Relaxed structures from a DFT study of interstitial Fe near the interface of Si4O5N2 on Si(001)

They can include metastable forms and reference structures, such as a clean host or a free molecule. Learned potentials proposed many of the starting structures, and made any amorphous part.

A periodic cell (FeH6N22O54Si154, charge -3, net moment 1 μB), relaxed in r2SCAN:
237
Lattice="11.5491 0 0 0 11.5491 0 -0.5436 -0.5228 28.8671" pbc="T T T"
O 4.747 5.989 0.121
O 10.883 7.312 0.159
O 0.404 11.324 0.295
O 3.304 11.274 0.32
Si 4.412 7.495 0.45
Si 10.31 11.411 0.517
Si 2.225 3.569 0.649
Si 9.296 3.863 0.583
Si 4.955 11.23 0.617
Si 5.221 3.482 0.818
Si 9.453 7.429 1.034
Si 2.187 7.621 1.016
Si 1.853 11.339 1.134
O 5.547 7.939 1.585
Si 9.572 1.786 1.815
Fe 5.533 5.55 1.864
Si 1.824 5.531 2.026
Si 9.54 9.566 1.98
Si 5.516 1.498 2.051
Si 1.853 1.828 2.221
Si 5.533 9.499 2.185
Si 9.369 5.502 2.276
Si 1.798 9.424 2.41
Si 5.564 3.913 3.176
Si 7.594 1.699 3.261
Si 11.369 1.855 3.414
Si 11.429 5.545 3.415
Si 3.751 5.58 3.414
Si 7.336 5.62 3.37
Si 7.579 9.569 3.378
Si 11.323 9.448 3.539
Si 3.726 1.723 3.608
Si 3.723 9.481 3.702
Si 7.529 7.551 4.735
Si 7.521 3.648 4.752
Si 11.363 7.475 4.821
Si 7.576 11.434 4.785
Si 11.36 11.442 4.794
Si 3.671 3.701 4.915
Si 11.382 3.7 4.871
Si 3.697 7.454 4.882
Si 3.672 11.402 4.988
Si 5.642 3.647 6.222
Si 9.443 3.677 6.199
Si 1.74 7.52 6.196
Si 5.647 7.527 6.188
Si 9.427 7.517 6.161
Si 1.699 11.41 6.224
Si 5.662 11.408 6.21
Si 9.465 11.416 6.188
Si 1.725 3.666 6.264
Si 1.715 9.463 7.536
Si 5.623 9.462 7.543
Si 9.463 9.465 7.524
Si 1.723 1.748 7.608
Si 5.624 1.746 7.6
Si 9.464 1.762 7.58
Si 1.734 5.617 7.59
Si 5.647 5.598 7.561
Si 9.44 5.611 7.559
Si 3.675 1.728 8.922
Si 7.539 1.734 8.945
Si 3.695 5.618 8.919
Si 3.657 9.48 8.873
Si 7.543 9.476 8.908
Si 11.371 9.48 8.921
Si 11.369 1.733 8.967
Si 7.538 5.612 8.952
Si 11.36 5.625 8.952
Si -0.17 -0.181 10.342
Si 3.657 -0.185 10.293
Si 7.529 -0.18 10.327
Si -0.169 3.669 10.292
Si 3.683 3.658 10.259
Si 7.523 3.662 10.276
Si -0.165 7.581 10.291
Si 3.661 7.58 10.259
Si 7.536 7.568 10.282
Si 1.773 3.641 11.636
Si 9.44 3.627 11.616
Si 5.597 3.672 11.624
Si 5.586 7.648 11.607
Si 9.464 7.601 11.635
Si 1.769 -0.187 11.707
Si 5.566 -0.175 11.666
Si 9.455 -0.174 11.699
Si 1.756 7.551 11.662
Si 9.483 5.602 12.84
Si 5.54 5.681 12.846
Si 5.559 1.748 13.017
Si 1.755 5.575 12.963
Si 1.749 1.746 13.07
Si 9.441 1.748 13.065
Si 1.808 9.447 13.092
Si 5.613 9.51 13.117
Si 9.446 9.481 13.095
Si 7.515 5.763 14.045
Si -0.21 5.435 14.254
Si 3.695 5.664 14.313
Si 7.475 1.721 14.39
Si 3.679 1.809 14.447
Si -0.15 9.409 14.413
Si -0.187 1.708 14.452
Si 3.711 9.447 14.54
Si 7.551 9.611 14.531
Si 7.321 3.855 15.298
Si -0.129 7.355 15.539
Si 7.516 7.532 15.595
Si -0.195 -0.241 15.816
Si 3.735 -0.108 15.824
Si -0.263 3.618 15.841
Si 3.613 3.801 15.759
Si 3.724 7.463 15.883
Si 7.623 -0.027 16.059
Si 9.068 3.858 16.749
Si 5.621 4.442 16.808
Si 9.477 7.088 16.772
Si 5.771 6.785 16.948
Si 1.677 6.869 16.929
Si 1.741 0.175 17.027
H 1.72 1.672 17.068
Si 1.697 4.382 17.055
Si 5.582 -0.048 17.311
N 9.278 5.429 17.422
Si 9.674 -0.035 17.476
O 8.305 2.767 17.801
O 1.363 7.847 18.236
O 5.362 10.111 18.233
N 5.652 1.338 18.441
O 6.033 3.95 18.368
N 9.763 7.636 18.424
O 10.233 1.127 18.541
O 6.274 6.976 18.515
O 9.474 10.247 18.485
Si 6.9 2.6 18.612
O 1.966 3.716 18.555
Si 9.691 6.008 18.948
Si 1.835 -0.053 19.358
Si 9.379 8.939 19.426
O 11.119 5.441 19.474
N 3.551 -0.103 19.629
O 3.403 8.67 19.587
Si 4.419 9.941 19.565
Si 1.792 8.376 19.69
Si 4.536 1.32 19.792
Si 7.129 7.061 19.887
Si 10.857 1.331 20.038
N 1.036 1.49 19.964
Si 1.914 3.042 20.026
N 7.79 8.667 20.022
O 7.402 2.319 20.12
N 8.477 5.925 20.131
N 1.172 9.993 20.06
N 3.478 2.529 20.566
O 1.343 7.104 20.69
O 7.549 -0.301 20.818
Si 0.433 5.702 20.827
O 10.36 9.03 20.776
O 5.401 9.706 20.83
O 10.58 0 20.906
O 10.142 2.508 20.909
H 6.14 6.835 20.941
O 1.319 4.297 20.982
Si 7.007 9.743 21.078
Si 7.04 1.186 21.242
Si -0.118 10.207 21.181
N 5.36 1.163 21.35
Si 9.003 5.652 21.738
N 10.738 5.868 22.04
H 2.895 0.529 22.084
Si 3.869 1.621 22.07
O 8.608 4.161 22.229
Si 9.243 2.68 22.274
O 7.99 1.654 22.465
O 8.093 6.708 22.56
O 7.313 9.278 22.612
O 0.525 10.423 22.662
Si 7.22 7.824 23.329
O 5.634 7.431 23.352
O 3.933 2.078 23.63
O 10.159 2.466 23.577
Si 10.943 6.178 23.73
H 1.256 4.772 23.755
O 10.762 7.768 24.049
Si 0.989 10.929 24.162
N 0.854 5.507 24.321
O 3.21 8.087 24.293
O 2.495 -0.024 24.351
H 7.07 4.382 24.358
O 9.629 5.55 24.465
O 0.04 0.591 24.643
Si 4.695 7.527 24.674
Si 3.569 1.077 24.912
N 7.821 7.768 24.927
Si 10.469 1.703 24.97
N 0.846 9.499 25.081
N 7.09 4.983 25.169
Si 8.367 6.104 25.335
Si 10.877 8.775 25.326
O 4.912 0.308 25.392
O 4.589 6.05 25.363
O 9.772 9.945 25.413
Si 2.182 8.538 25.494
O 9.195 0.944 25.615
N 5.36 8.66 25.779
O 10.966 2.83 25.996
Si 1.356 5.591 25.983
Si 7.035 8.854 26.041
N 7.261 10.576 26.017
O 3.01 1.994 26.108
Si 5.711 5.165 26.179
O 1.815 7.13 26.213
Si 8.887 11.032 26.256
O 2.475 4.495 26.371
O 2.945 9.525 26.502
Si 5.923 -0.041 26.643
O 10.861 7.932 26.696
N 5.101 3.673 26.752
Si 3.405 3.318 27.024
N 0.006 5.293 27.01
N 8.857 6.181 26.951
Si 4.401 9.19 27.098
O 6.494 1.327 27.276
Si -0.383 3.652 27.377
O 6.284 6.075 27.404
Si 10.446 6.535 27.434
O 7.432 8.402 27.554
N 5.077 10.58 27.84
O 9.235 11.002 27.836
Si 6.088 2.782 27.928
Si 7.612 6.817 27.972
O 4.199 7.994 28.111
O 0.752 2.849 28.176
O 7.494 3.438 28.395
O 9.934 3.653 28.382
H 1.061 7.383 28.56
N 3.202 2.938 28.705

A periodic cell (FeH6N22O54Si154, charge -2, net moment 4 μB), relaxed in r2SCAN:
237
Lattice="11.5491 0 0 0 11.5491 0 -0.5436 -0.5228 28.8671" pbc="T T T"
O 4.704 5.995 0.119
O 10.878 7.309 0.156
O 0.407 11.319 0.289
O 3.305 11.26 0.316
Si 4.379 7.516 0.402
Si 10.313 11.41 0.509
Si 2.211 3.563 0.648
Si 9.298 3.856 0.58
Si 4.955 11.214 0.605
Si 5.201 3.421 0.807
Si 9.449 7.444 1.024
Si 2.166 7.641 1.001
Si 1.853 11.336 1.126
O 5.523 7.919 1.559
Si 9.576 1.782 1.809
Fe 5.593 5.686 1.83
Si 1.823 5.54 2.007
Si 9.546 9.57 1.978
Si 5.513 1.465 2.053
Si 1.851 1.823 2.219
Si 5.539 9.484 2.17
Si 9.387 5.511 2.258
Si 1.795 9.429 2.412
Si 5.577 3.951 3.104
Si 7.598 1.692 3.252
Si 11.369 1.847 3.414
Si 11.438 5.541 3.425
Si 7.583 9.561 3.368
Si 3.699 5.552 3.474
Si 7.42 5.616 3.462
Si 11.324 9.445 3.543
Si 3.726 1.701 3.602
Si 3.73 9.473 3.69
Si 7.527 3.62 4.77
Si 11.371 7.474 4.827
Si 7.547 7.575 4.77
Si 7.576 11.426 4.782
Si 11.363 11.438 4.796
Si 3.681 3.665 4.925
Si 11.389 3.688 4.875
Si 3.715 7.459 4.891
Si 3.678 11.387 4.99
Si 5.647 3.642 6.234
Si 9.45 3.666 6.208
Si 1.751 7.508 6.2
Si 5.657 7.525 6.206
Si 9.446 7.516 6.185
Si 1.702 11.4 6.224
Si 5.666 11.4 6.212
Si 9.467 11.409 6.188
Si 1.734 3.652 6.271
Si 1.724 9.456 7.537
Si 9.471 9.465 7.534
Si 1.729 1.735 7.613
Si 5.627 1.737 7.602
Si 9.468 1.75 7.585
Si 1.744 5.604 7.594
Si 5.651 5.592 7.57
Si 9.446 5.601 7.567
Si 5.628 9.462 7.553
Si 3.681 1.724 8.927
Si 7.543 1.731 8.948
Si 3.7 5.614 8.929
Si -0.169 9.476 8.925
Si 3.661 9.477 8.879
Si 7.55 9.472 8.916
Si 11.375 1.725 8.97
Si 7.544 5.607 8.958
Si 11.368 5.617 8.956
Si -0.164 -0.186 10.347
Si 7.531 -0.182 10.331
Si -0.164 3.662 10.295
Si 3.687 3.653 10.265
Si 7.526 3.657 10.28
Si -0.162 7.575 10.292
Si 3.663 7.577 10.264
Si 7.538 7.564 10.287
Si 3.662 11.36 10.298
Si 1.776 3.638 11.641
Si 9.444 3.624 11.618
Si 5.601 3.669 11.63
Si 5.588 7.647 11.612
Si 9.468 7.599 11.636
Si 1.774 -0.188 11.709
Si 5.57 -0.177 11.67
Si 9.459 -0.174 11.7
Si 1.757 7.551 11.665
Si 9.485 5.6 12.84
Si 5.539 5.681 12.848
Si 5.563 1.746 13.023
Si 1.758 5.574 12.964
Si 1.752 1.743 13.074
Si 9.443 1.747 13.067
Si 1.809 9.447 13.094
Si 5.617 9.509 13.119
Si 9.447 9.48 13.094
Si 7.517 5.763 14.045
Si -0.211 5.433 14.254
Si 3.696 5.665 14.316
Si 7.479 1.72 14.393
Si -0.149 9.412 14.413
Si -0.184 1.704 14.452
Si 3.68 1.806 14.45
Si 3.713 9.45 14.54
Si 7.554 9.614 14.532
Si 7.323 3.854 15.298
Si -0.129 7.356 15.537
Si 7.521 7.534 15.595
Si -0.191 -0.242 15.819
Si 3.736 -0.108 15.827
Si -0.265 3.613 15.841
Si 3.611 3.801 15.758
Si 3.727 7.465 15.882
Si 7.621 -0.025 16.063
Si 9.066 3.858 16.752
Si 5.619 4.442 16.809
Si 9.48 7.085 16.775
Si 1.679 6.872 16.932
Si 1.743 0.175 17.029
Si 5.772 6.788 16.95
H 1.725 1.673 17.062
Si 1.696 4.377 17.062
Si 5.581 -0.047 17.315
N 9.28 5.428 17.422
Si 9.675 -0.035 17.477
O 8.303 2.765 17.798
O 1.362 7.843 18.239
O 5.361 10.111 18.231
N 5.651 1.339 18.441
O 6.034 3.952 18.365
N 9.765 7.636 18.423
O 10.235 1.129 18.536
O 6.274 6.976 18.514
O 9.472 10.245 18.48
Si 6.899 2.6 18.614
O 1.967 3.716 18.558
Si 9.692 6.008 18.951
Si 1.835 -0.052 19.361
Si 9.378 8.939 19.426
O 11.121 5.442 19.471
N 3.551 -0.103 19.628
O 3.402 8.669 19.583
Si 4.418 9.94 19.564
Si 1.792 8.376 19.693
Si 4.535 1.32 19.795
Si 7.129 7.062 19.888
Si 10.856 1.332 20.036
N 1.035 1.49 19.963
Si 1.913 3.042 20.031
N 7.789 8.667 20.019
O 7.401 2.321 20.121
N 8.476 5.925 20.13
N 1.171 9.993 20.058
N 3.478 2.53 20.567
O 1.342 7.104 20.692
O 7.547 -0.3 20.812
Si 0.433 5.701 20.827
O 10.359 9.03 20.774
O 5.4 9.705 20.828
O 10.576 0 20.9
O 10.14 2.51 20.905
H 6.138 6.835 20.941
O 1.318 4.297 20.984
Si 7.006 9.745 21.074
Si 7.04 1.186 21.242
Si -0.12 10.208 21.178
N 5.36 1.163 21.351
Si 9.002 5.65 21.736
N 10.736 5.867 22.038
H 2.896 0.531 22.087
Si 3.869 1.624 22.072
O 8.605 4.161 22.228
Si 9.242 2.68 22.27
O 7.992 1.651 22.464
O 8.093 6.705 22.561
O 7.31 9.279 22.609
O 0.525 10.428 22.658
O 5.632 7.425 23.346
Si 7.218 7.824 23.322
O 3.93 2.085 23.631
O 10.16 2.47 23.572
Si 10.939 6.18 23.726
H 1.26 4.781 23.752
O 10.756 7.769 24.047
Si 0.987 10.933 24.157
N 0.851 5.512 24.32
O 3.205 8.086 24.287
O 2.493 -0.02 24.353
H 7.053 4.397 24.357
O 9.628 5.551 24.468
O 0.038 0.592 24.642
Si 4.692 7.532 24.663
Si 3.566 1.084 24.909
N 7.818 7.772 24.922
Si 10.471 1.708 24.963
N 0.841 9.502 25.075
N 7.085 4.987 25.175
Si 8.364 6.11 25.329
Si 10.872 8.779 25.32
O 4.912 0.322 25.394
O 4.586 6.062 25.371
O 9.768 9.95 25.41
Si 2.176 8.542 25.485
O 9.197 0.954 25.62
N 5.359 8.676 25.758
O 10.973 2.836 25.988
Si 1.351 5.599 25.98
Si 7.035 8.865 26.028
N 7.262 10.588 26.015
O 3.008 2 26.111
Si 5.708 5.176 26.182
O 1.813 7.137 26.216
Si 8.889 11.04 26.251
O 2.469 4.504 26.379
O 2.94 9.536 26.489
Si 5.926 -0.029 26.638
O 10.855 7.938 26.694
N 5.095 3.684 26.762
N 8.85 6.188 26.948
Si 3.397 3.324 27.02
N 0.001 5.298 27.009
Si 4.399 9.21 27.07
O 6.492 1.338 27.286
Si -0.391 3.657 27.367
O 6.275 6.073 27.422
Si 10.44 6.541 27.426
O 7.42 8.411 27.546
N 5.075 10.588 27.832
O 9.233 11.004 27.835
Si 6.084 2.794 27.924
Si 7.607 6.828 27.962
O 4.204 8.006 28.081
O 0.735 2.856 28.182
O 7.473 3.453 28.426
O 9.916 3.652 28.363
H 1.032 7.395 28.549
N 3.189 2.938 28.707

A periodic cell (FeH6N22O54Si154, charge -4, net moment 4 μB), relaxed in r2SCAN:
237
Lattice="11.5491 0 0 0 11.5491 0 -0.5436 -0.5228 28.8671" pbc="T T T"
Fe 1.482 5.868 0.123
O 10.914 7.207 0.158
O 3.281 11.339 0.309
O 0.389 11.359 0.285
Si 2.019 3.675 0.384
Si 10.303 11.423 0.527
Si 9.308 3.79 0.57
O 5.175 6.038 0.616
Si 4.917 11.267 0.643
Si 4.625 7.558 0.713
Si 5.09 3.286 0.801
Si 9.472 7.41 1.037
Si 1.831 11.444 1.137
Si 2.388 7.573 1.265
Si 9.537 1.771 1.84
O 5.733 8.133 1.757
Si 9.562 9.567 1.972
Si 5.447 1.475 2.124
Si 1.803 1.996 2.133
Si 5.435 5.206 2.054
Si 9.389 5.474 2.247
Si 1.759 5.577 2.284
Si 5.569 9.692 2.294
Si 1.807 9.5 2.384
Si 7.545 1.743 3.256
Si 11.359 1.887 3.397
Si 7.372 5.595 3.412
Si 7.634 9.663 3.418
Si 11.341 9.47 3.542
Si 3.635 1.766 3.589
Si 3.671 5.59 3.576
Si 11.341 5.595 3.566
Si 3.7 9.562 3.731
Si 7.508 7.606 4.723
Si 11.363 -0.071 4.789
Si 7.583 -0.039 4.829
Si 7.488 3.652 4.753
Si 3.714 3.686 4.939
Si 11.344 3.692 4.908
Si 3.72 7.531 4.924
Si 11.325 7.539 4.891
Si 3.638 -0.076 5.017
Si 5.646 -0.1 6.221
Si 9.478 -0.075 6.212
Si 1.743 3.692 6.245
Si 5.645 3.674 6.247
Si 9.388 3.705 6.206
Si 1.739 7.552 6.221
Si 5.658 7.586 6.224
Si 9.383 7.572 6.199
Si 1.677 -0.107 6.256
Si 9.438 9.518 7.55
Si 1.729 1.79 7.623
Si 5.634 1.773 7.622
Si 9.444 1.808 7.611
Si 1.742 5.633 7.593
Si 5.647 5.638 7.569
Si 9.422 5.644 7.568
Si 1.717 9.494 7.561
Si 5.63 9.515 7.577
Si 3.681 1.764 8.942
Si 3.692 5.648 8.927
Si 11.354 5.654 8.946
Si 3.655 9.511 8.896
Si 7.538 9.531 8.949
Si 11.361 9.516 8.927
Si 7.534 1.765 8.985
Si 11.367 1.794 8.978
Si 7.531 5.648 8.969
Si 3.668 -0.153 10.313
Si -0.164 -0.141 10.339
Si -0.166 3.716 10.312
Si 3.688 3.693 10.276
Si 7.525 3.7 10.298
Si -0.165 7.609 10.284
Si 3.662 7.6 10.263
Si 7.535 7.602 10.293
Si 7.528 -0.14 10.371
Si 5.6 3.707 11.648
Si 9.443 3.67 11.636
Si 9.469 7.629 11.636
Si 5.581 7.674 11.614
Si 1.771 -0.151 11.716
Si 5.566 -0.145 11.698
Si 9.47 -0.134 11.717
Si 1.778 3.68 11.654
Si 1.752 7.577 11.666
Si 9.492 5.643 12.86
Si 5.55 5.716 12.866
Si 5.564 1.778 13.037
Si 1.756 5.607 12.987
Si 1.762 1.779 13.082
Si 9.452 1.789 13.081
Si 1.816 9.475 13.093
Si 5.623 9.524 13.125
Si 9.461 9.505 13.097
Si 7.525 5.801 14.05
Si -0.201 5.46 14.263
Si 3.701 5.691 14.315
Si 7.487 1.753 14.394
Si -0.139 9.428 14.405
Si -0.176 1.741 14.459
Si 3.686 1.844 14.459
Si 3.719 9.465 14.534
Si 7.557 9.641 14.523
Si 7.344 3.885 15.291
Si -0.121 7.38 15.537
Si 7.526 7.569 15.598
Si -0.187 -0.226 15.798
Si 3.75 -0.09 15.812
Si 3.638 3.837 15.765
Si -0.237 3.648 15.851
Si 3.735 7.479 15.879
Si 7.636 -0.009 16.045
Si 9.089 3.874 16.728
Si 9.487 7.116 16.749
Si 5.647 4.474 16.784
Si 5.774 6.811 16.927
Si 1.689 6.876 16.905
Si 1.75 0.185 17.009
Si 1.723 4.416 17.031
H 1.736 1.682 17.067
Si 5.597 -0.036 17.29
N 9.287 5.453 17.398
Si 9.678 -0.025 17.453
O 8.332 2.792 17.803
O 1.381 7.863 18.221
O 5.384 10.129 18.231
N 5.664 1.356 18.419
O 6.048 3.971 18.351
N 9.774 7.652 18.416
O 10.259 1.121 18.525
O 1.975 3.732 18.539
O 6.265 6.998 18.508
O 9.471 10.265 18.481
Si 6.914 2.621 18.586
Si 9.701 6.022 18.922
Si 1.844 -0.044 19.335
Si 9.385 8.952 19.411
O 11.124 5.451 19.46
N 3.56 -0.094 19.614
O 3.417 8.682 19.588
Si 4.433 9.953 19.553
Si 1.806 8.385 19.672
Si 4.543 1.333 19.759
Si 7.135 7.067 19.864
Si 10.877 1.334 20.014
N 1.052 1.501 19.953
Si 1.924 3.055 20.002
N 7.801 8.669 20.019
O 7.399 2.325 20.103
N 8.484 5.928 20.11
N 1.185 10.003 20.057
N 3.487 2.537 20.555
O 1.352 7.114 20.68
O 7.563 -0.304 20.817
O 10.129 2.52 20.846
Si 0.446 5.709 20.803
O 10.361 9.048 20.77
O 5.41 9.712 20.828
O 10.615 0.023 20.924
H 6.16 6.837 20.934
O 1.326 4.304 20.97
Si 7.016 9.742 21.07
Si 7.035 1.186 21.212
Si -0.105 10.21 21.174
N 5.36 1.149 21.321
Si 9.012 5.648 21.708
Si 3.872 1.603 22.038
N 10.744 5.873 22.018
H 2.873 0.532 22.06
Si 9.243 2.663 22.215
O 8.634 4.157 22.22
O 7.973 1.665 22.441
O 8.104 6.691 22.557
O 7.321 9.268 22.609
O 0.521 10.37 22.678
Si 7.237 7.812 23.32
O 5.648 7.426 23.369
O 10.195 2.361 23.472
O 3.975 2.01 23.615
Si 10.947 6.163 23.701
H 1.073 4.584 23.793
O 10.806 7.747 24.055
Si 1.011 10.879 24.165
O 2.534 -0.106 24.335
H 7.09 4.362 24.321
N 0.833 5.433 24.291
O 3.24 8.08 24.326
O 9.643 5.535 24.449
O 0.082 0.556 24.654
Si 4.719 7.503 24.695
Si 3.611 0.998 24.879
Si 10.473 1.656 24.899
N 7.839 7.74 24.924
N 7.11 4.946 25.144
N 0.882 9.467 25.123
Si 8.382 6.073 25.317
Si 10.914 8.732 25.35
O 4.937 0.224 25.393
O 4.612 6.014 25.362
Si 2.202 8.48 25.532
O 9.797 9.886 25.466
O 9.208 0.884 25.558
O 10.882 2.88 25.843
N 5.381 8.602 25.835
Si 1.359 5.503 25.934
N 7.275 10.533 26.04
O 3.058 1.917 26.072
Si 7.061 8.813 26.053
Si 5.74 5.121 26.16
O 1.8 7.04 26.16
O 2.499 4.42 26.274
Si 8.902 11.003 26.262
O 2.958 9.355 26.642
Si 5.922 -0.104 26.669
O 10.902 7.844 26.697
N 5.11 3.65 26.761
N 8.883 6.117 26.935
Si 3.414 3.251 26.963
N 0.055 5.165 27.057
Si 4.444 9.074 27.195
O 6.46 1.285 27.306
Si -0.369 3.461 27.337
O 6.314 6.016 27.396
Si 10.472 6.453 27.423
O 7.477 8.346 27.555
O 9.222 11.027 27.845
O 0.723 2.413 27.901
N 5.083 10.516 27.884
Si 6.051 2.742 27.96
Si 7.646 6.758 27.966
O 4.333 7.83 28.191
O 9.873 3.434 28.259
O 7.419 3.427 28.488
N 3.138 2.973 28.637
H 1.251 6.946 28.606

A periodic cell (FeH6N22O54Si154), relaxed in r2SCAN:
237
Lattice="11.5491 0 0 0 11.5491 0 -0.5436 -0.5228 28.8671" pbc="T T T"
Fe 1.391 6.048 0.116
O 11.034 7.048 0.145
O 0.413 11.384 0.29
O 3.305 11.369 0.332
Si 2.027 3.687 0.439
Si 10.324 11.427 0.5
Si 9.325 3.79 0.566
O 5.145 6.049 0.612
Si 4.943 11.275 0.635
Si 4.626 7.574 0.709
Si 5.106 3.306 0.802
Si 9.569 7.37 1.013
Si 1.849 11.475 1.131
Si 2.388 7.668 1.293
Si 9.559 1.772 1.836
O 5.693 8.116 1.81
Si 9.622 9.548 1.933
Si 5.45 5.231 2.042
Si 5.457 1.494 2.128
Si 1.807 2.004 2.163
Si 9.406 5.466 2.252
Si 1.759 5.626 2.269
Si 5.581 9.698 2.292
Si 1.823 9.569 2.429
Si 7.564 1.743 3.26
Si 11.362 1.897 3.414
Si 7.389 5.605 3.409
Si 7.668 9.66 3.379
Si 3.654 1.783 3.6
Si 3.684 5.609 3.556
Si 11.354 5.59 3.569
Si 11.35 9.491 3.551
Si 3.729 9.596 3.75
Si 7.497 3.662 4.747
Si 7.509 7.622 4.702
Si 11.365 -0.057 4.798
Si 7.599 -0.049 4.809
Si 3.718 3.709 4.934
Si 11.362 3.698 4.92
Si 3.724 7.549 4.909
Si 11.34 7.549 4.877
Si 3.646 -0.051 5.032
Si 5.664 -0.092 6.21
Si 9.478 -0.067 6.206
Si 5.652 3.685 6.236
Si 9.398 3.709 6.201
Si 1.748 7.559 6.207
Si 5.663 7.591 6.207
Si 9.39 7.574 6.174
Si 1.68 -0.094 6.255
Si 1.759 3.698 6.253
Si 1.713 9.501 7.546
Si 9.432 9.52 7.532
Si 1.734 1.795 7.624
Si 5.642 1.78 7.607
Si 9.445 1.811 7.606
Si 1.75 5.647 7.589
Si 5.657 5.648 7.56
Si 9.416 5.653 7.557
Si 5.627 9.52 7.559
Si 3.689 1.765 8.929
Si 3.705 5.65 8.921
Si 11.357 5.65 8.934
Si 3.655 9.517 8.876
Si 7.533 9.529 8.933
Si 11.357 9.509 8.91
Si 7.534 1.772 8.975
Si 11.371 1.796 8.969
Si 7.533 5.65 8.965
Si 3.664 -0.153 10.293
Si -0.173 -0.143 10.323
Si -0.172 3.714 10.302
Si 3.691 3.692 10.265
Si 7.521 3.702 10.292
Si -0.174 7.607 10.275
Si 3.664 7.613 10.256
Si 7.529 7.607 10.286
Si 7.522 -0.138 10.353
Si 1.775 3.673 11.64
Si 5.597 3.702 11.642
Si 9.439 3.66 11.626
Si 9.462 7.623 11.631
Si 5.582 7.677 11.616
Si 1.766 -0.157 11.693
Si 5.56 -0.145 11.681
Si 9.46 -0.139 11.698
Si 1.749 7.574 11.653
Si 9.48 5.631 12.846
Si 5.535 5.713 12.856
Si 5.559 1.774 13.028
Si 1.755 5.602 12.964
Si 1.746 1.769 13.064
Si 9.444 1.777 13.065
Si 1.805 9.472 13.079
Si 5.612 9.534 13.12
Si 9.449 9.505 13.08
Si 7.515 5.788 14.048
Si -0.215 5.447 14.251
Si 3.69 5.687 14.314
Si -0.184 1.718 14.446
Si 7.478 1.735 14.386
Si 3.67 1.823 14.445
Si -0.15 9.422 14.396
Si 3.709 9.466 14.532
Si 7.554 9.632 14.517
Si 7.323 3.869 15.288
Si -0.128 7.371 15.53
Si 7.525 7.559 15.599
Si -0.187 -0.239 15.802
Si 3.729 -0.095 15.82
Si -0.267 3.621 15.839
Si 3.605 3.819 15.75
Si 3.727 7.484 15.881
Si 7.615 -0.011 16.055
Si 9.062 3.862 16.749
Si 5.616 4.454 16.8
Si 9.483 7.09 16.777
Si 1.678 6.887 16.932
Si 1.738 0.174 17.025
H 1.72 1.673 17.047
Si 5.772 6.806 16.951
Si 1.697 4.381 17.067
Si 5.574 -0.045 17.31
N 9.279 5.433 17.41
Si 9.672 -0.054 17.461
O 8.299 2.763 17.784
O 1.356 7.85 18.234
O 5.362 10.109 18.217
O 6.033 3.957 18.348
N 5.64 1.345 18.423
N 9.771 7.633 18.421
O 10.246 1.104 18.505
O 6.266 6.973 18.515
O 9.457 10.23 18.461
Si 6.891 2.6 18.601
O 1.979 3.715 18.551
Si 9.695 6.003 18.945
Si 1.836 -0.06 19.357
Si 9.377 8.934 19.425
O 11.128 5.436 19.452
N 3.551 -0.111 19.612
O 3.406 8.663 19.565
Si 4.422 9.933 19.555
Si 1.797 8.373 19.691
Si 4.529 1.315 19.784
N 1.039 1.486 19.942
Si 7.127 7.052 19.887
Si 10.861 1.32 20.008
Si 1.916 3.035 20.025
N 7.791 8.653 20.019
O 7.384 2.313 20.107
N 8.475 5.912 20.12
N 1.177 9.989 20.063
N 3.477 2.519 20.568
O 1.35 7.096 20.68
O 7.549 -0.315 20.802
O 10.11 2.51 20.821
Si 0.441 5.694 20.808
O 10.357 9.033 20.77
O 5.402 9.691 20.82
O 10.6 0.005 20.907
H 6.141 6.821 20.945
O 1.315 4.286 20.973
Si 7.007 9.732 21.072
Si 7.029 1.17 21.224
Si -0.114 10.2 21.184
N 5.352 1.135 21.336
Si 9.006 5.634 21.723
N 10.74 5.866 22.015
H 2.869 0.526 22.081
Si 3.868 1.598 22.065
Si 9.24 2.651 22.205
O 8.63 4.143 22.225
O 7.978 1.646 22.441
O 8.103 6.682 22.569
O 7.318 9.263 22.609
O 0.522 10.37 22.68
Si 7.237 7.811 23.326
O 10.213 2.35 23.447
O 5.653 7.417 23.384
O 3.965 2.017 23.64
Si 10.955 6.157 23.695
H 1.103 4.589 23.764
O 10.813 7.735 24.069
Si 1.021 10.874 24.166
H 7.071 4.363 24.339
N 0.848 5.426 24.275
O 3.25 8.08 24.344
O 2.539 -0.104 24.361
O 9.657 5.522 24.452
O 0.085 0.542 24.658
Si 4.728 7.505 24.709
Si 3.612 1.001 24.903
Si 10.47 1.635 24.866
N 7.847 7.739 24.93
N 0.891 9.463 25.127
N 7.117 4.943 25.165
Si 8.389 6.073 25.3
Si 10.922 8.734 25.349
O 4.947 0.234 25.408
O 4.623 6.028 25.407
O 9.201 0.886 25.538
Si 2.21 8.481 25.541
O 9.803 9.883 25.468
O 10.887 2.853 25.827
N 5.394 8.608 25.849
Si 1.387 5.503 25.904
O 3.075 1.91 26.124
Si 7.075 8.813 26.062
N 7.286 10.532 26.054
Si 5.757 5.135 26.186
O 1.803 7.037 26.173
Si 8.911 11.007 26.246
O 2.516 4.427 26.287
Si 5.939 -0.096 26.669
O 10.908 7.857 26.716
O 2.958 9.348 26.666
N 5.12 3.661 26.788
N 8.904 6.111 26.923
Si 3.426 3.264 26.974
N 0.085 5.155 27.043
Si 4.455 9.09 27.193
O 6.48 1.287 27.325
Si -0.397 3.468 27.285
O 6.345 6.005 27.443
Si 10.493 6.437 27.369
O 7.501 8.344 27.569
O 9.245 -0.497 27.834
N 5.096 10.53 27.891
O 0.714 2.512 27.958
Si 6.064 2.742 27.957
Si 7.688 6.76 27.959
O 4.362 7.864 28.221
O 9.889 3.479 28.267
O 7.419 3.423 28.531
H 1.231 7.058 28.62
N 3.127 3.048 28.677
